## interstitial H in non-crystalline In-W oxide of metal ratio In:W = 14:1, 156-atom cell, configuration 1, Fermi energy at the conduction band edge, ½H2 reference
HSE06 (relaxed in HSE06) results
remark: a learned potential made the glass; not checked against measurements; includes a lasting rearrangement of the glass
formation energy of a hydroxyl with two nearby trapped electrons at the most stable site in charge state -1: 0.34 eV